First-principles data

With CCSD(T)//ωB97X-D3(BJ), we obtain for the gas-phase dissociative electron attachment e⁻ + ZnMe(NEtMe) → ZnMe + NEtMe⁻ (remark: not checked against measurements) a thermochemical reaction threshold ΔE(0 K) of 2.63 eV.

Calculations on the gas-phase dissociative electron attachment e⁻ + SnH2Br2 → SnH2Br + Br⁻ with B2GP-PLYP-D3(BJ)//ωB97X-D3(BJ) (remark: not checked against measurements) yield a thermochemical reaction threshold ΔE(0 K) of 0.08 eV.

Calculations on the gas-phase dissociative electron attachment e⁻ + HfClBr → HfBr + Cl⁻ with ωB97M-V//ωB97X-D3(BJ) (remark: not checked against measurements; spin-contaminated) yield a thermochemical reaction threshold ΔE(0 K) of 1.71 eV.

Calculations on dissociative electron capture by gaseous TeOCl2 to give TeOCl + Cl⁻ with PBE0-D3(BJ)//ωB97X-D3(BJ) (remark: not checked against measurements) yield a thermochemical reaction threshold ΔE(0 K) of -0.90 eV.

With r2SCAN-D4//ωB97X-D3(BJ), we obtain for the gas-phase dissociative electron attachment e⁻ + ZnFI → ZnF⁻ + I (remark: not checked against measurements) a thermochemical reaction threshold ΔE(0 K) of 1.35 eV.

With CCSD(T)//ωB97X-D3(BJ), we obtain for the gas-phase dissociative electron attachment e⁻ + GeMe2F → GeMeF⁻ + CH3 (remark: not checked against measurements) a thermochemical reaction threshold ΔE(0 K) of 1.00 eV.

With B2GP-PLYP-D3(BJ)//ωB97X-D3(BJ), we obtain for ion-pair production in the gas phase (e + AsF2Cl → AsFCl⁺ + F⁻ + e) (remark: not checked against measurements) a thermochemical reaction threshold ΔE(0 K) of 10.14 eV.

With ωB97M-V//ωB97X-D3(BJ), we obtain for the gas-phase dissociative electron attachment e⁻ + GeMe(SiH3) → GeMe + SiH3⁻ (remark: not checked against measurements) a thermochemical reaction threshold ΔE(0 K) of 0.95 eV.

Calculations on the gas-phase dissociative ionization e⁻ + SnCl4(NMe3) → SnCl3(NMe3) + Cl⁺ + 2 e⁻ with r2SCAN-D4//ωB97X-D3(BJ) (remark: not checked against measurements) yield a thermochemical reaction threshold ΔE(0 K) of 16.29 eV.

With ωB97M-V//ωB97X-D3(BJ), we obtain for the gas-phase dissociative electron attachment e⁻ + Ta(NtBu)(NEt2)2 → Ta(NEt2)2⁻ + NtBu (remark: not checked against measurements; a ground state's spin is unsure) a thermochemical reaction threshold ΔE(0 K) of 5.77 eV.

With PBE0-D3(BJ)//ωB97X-D3(BJ), we obtain for the fragmentation of an isolated ZrCl2(OH)2 molecule into ZrCl2(OH)⁻ and OH upon electron attachment (remark: not checked against measurements) a thermochemical reaction threshold ΔE(0 K) of 4.38 eV.

With ωB97M-V//ωB97X-D3(BJ), we obtain for the gas-phase dissociative ionization e⁻ + V(O)H → VO⁺ + H + 2 e⁻ (remark: not checked against measurements) a thermochemical reaction threshold ΔE(0 K) of 9.80 eV.

With r2SCAN-D4//ωB97X-D3(BJ), we obtain for the gas-phase ion-pair formation e⁻ + nBuNH2 → CH3CH2CH2CHNH2⁺ + H⁻ + e⁻ (parent molecule: butylamine) (remark: not checked against measurements) a thermochemical reaction threshold ΔE(0 K) of 8.57 eV.

Calculations on the gas-phase dissociative ionization e⁻ + MoEt → Mo + C2H5⁺ + 2 e⁻ with PBE0-D3(BJ)//ωB97X-D3(BJ) (remark: not checked against measurements) yield a thermochemical reaction threshold ΔE(0 K) of 9.99 eV.

With PBE0-D3(BJ)//ωB97X-D3(BJ), we obtain for the gas-phase ion-pair formation e⁻ + SnH(OMe)2 → SnH(OMe)⁻ + OCH3⁺ (rearranged) + e⁻ (remark: not checked against measurements) a thermochemical reaction threshold ΔE(0 K) of 8.09 eV.

With B2GP-PLYP-D3(BJ)//ωB97X-D3(BJ), we obtain for the gas-phase ion-pair formation e⁻ + SiMe3(NiPr2) → SiMe2(NiPr2)⁺ + CH3⁻ + e⁻ (remark: not checked against measurements) a thermochemical reaction threshold ΔE(0 K) of 8.94 eV.

With CCSD(T)//ωB97X-D3(BJ), we obtain for dissociative electron capture by gaseous CH3CCl3 to give CH3CCl2⁻ and atomic chlorine (parent molecule: 1,1,1-trichloroethane) (remark: not checked against measurements) a thermochemical reaction threshold ΔE(0 K) of 1.83 eV.

With r2SCAN-D4//ωB97X-D3(BJ), we obtain for the gas-phase dissociative ionization e⁻ + GaH(OMe)2 → GaH(OMe) + OCH3⁺ (rearranged) + 2 e⁻ (remark: not checked against measurements) a thermochemical reaction threshold ΔE(0 K) of 11.04 eV.

With PBE0-D3(BJ)//ωB97X-D3(BJ), we obtain for the gas-phase dissociative ionization e⁻ + WO2(OH)(OtBu) → WO(OH)(OtBu)⁺ + O + 2 e⁻ (remark: not checked against measurements) a thermochemical reaction threshold ΔE(0 K) of 14.12 eV.

With PBE0-D3(BJ)//ωB97X-D3(BJ), we obtain for the appearance of Cl⁺ from gaseous SbCl2(SH) under electron impact (co-products: SbCl(SH) + 2 e⁻) (remark: not checked against measurements) a thermochemical reaction threshold ΔE(0 K) of 16.31 eV.

With PBE0-D3(BJ)//ωB97X-D3(BJ), we obtain for the gas-phase ion-pair formation e⁻ + VO(NH2)3 → VO(NH2)2⁺ + NH2⁻ + e⁻ (remark: not checked against measurements) a thermochemical reaction threshold ΔE(0 K) of 10.34 eV.

With CCSD(T)//ωB97X-D3(BJ), we obtain for the gas-phase dissociative electron attachment e⁻ + SnH3(iPr) → SnH2(iPr)⁻ + H (remark: not checked against measurements) a thermochemical reaction threshold ΔE(0 K) of 1.39 eV.

Calculations on dissociative electron capture by gaseous LuBr3 to give LuBr2 + Br⁻ with CCSD(T)//ωB97X-D3(BJ) (remark: not checked against measurements) yield a thermochemical reaction threshold ΔE(0 K) of 1.25 eV.

Calculations on the gas-phase dissociative ionization e⁻ + Rh(NMe2) → Rh + NMe2⁺ + 2 e⁻ with CCSD(T)//ωB97X-D3(BJ) (remark: not checked against measurements; a ground state's spin is unsure; an atom's spin-orbit lowering may be too small; the ion is taken intact, though it has a lower isomer) yield a thermochemical reaction threshold ΔE(0 K) of 11.20 eV.

With r2SCAN-D4//ωB97X-D3(BJ), we obtain for the gas-phase dissociative electron attachment e⁻ + CuCl(NMe3) → Cu(NMe3) + Cl⁻ (remark: not checked against measurements) a thermochemical reaction threshold ΔE(0 K) of 1.46 eV.

With PBE0-D3(BJ)//ωB97X-D3(BJ), we obtain for the gas-phase dissociative ionization e⁻ + nPrOH → CH3CH2CH2O⁺ (rearranged) + H + 2 e⁻ (parent molecule: 1-propanol) a thermochemical reaction threshold ΔE(0 K) of 10.37 eV.

With CCSD(T)//ωB97X-D3(BJ), we obtain for ion-pair production in the gas phase (e + SiH(NCO) → Si(NCO)⁺ + H⁻ + e) (remark: not checked against measurements) a thermochemical reaction threshold ΔE(0 K) of 9.30 eV.

Calculations on the gas-phase dissociative ionization e⁻ + WO2(OiPr)2 → WO(OiPr)2⁺ + O + 2 e⁻ with r2SCAN-D4//ωB97X-D3(BJ) (remark: not checked against measurements) yield a thermochemical reaction threshold ΔE(0 K) of 13.99 eV.

With ωB97M-V//ωB97X-D3(BJ), we obtain for electron attachment to an isolated InH(OH) molecule with dissociation into neutral InH and the OH⁻ anion (remark: not checked against measurements) a thermochemical reaction threshold ΔE(0 K) of 0.71 eV.

With ωB97M-V//ωB97X-D3(BJ), we obtain for the gas-phase dissociative electron attachment e⁻ + Si(OMe)(OEt) → Si(OMe)⁻ + OEt (remark: not checked against measurements; a structure keeps a stray imaginary mode) a thermochemical reaction threshold ΔE(0 K) of 4.41 eV.

With B2GP-PLYP-D3(BJ)//ωB97X-D3(BJ), we obtain for the gas-phase electron-impact dissociative ionization e + RhH(PF3) → Rh(PF3)⁺ + H + 2e (remark: not checked against measurements) a thermochemical reaction threshold ΔE(0 K) of 10.66 eV.

With ωB97M-V//ωB97X-D3(BJ), we obtain for the ionizing electron–(SiF3)2O collision in the gas phase that yields the SiF3O cation, a neutral SiF3 fragment and 2 free electrons (parent molecule: hexafluorodisiloxane) (remark: not checked against measurements) a thermochemical reaction threshold ΔE(0 K) of 19.07 eV.